Calculations on monoclinic ordered PtSi0.25Ge0.75 (Pm, monoclinic) with DFT (PBE) yield a ⟨dNN⟩ (Pt site, 4-fold coordination) of 2.527 Å.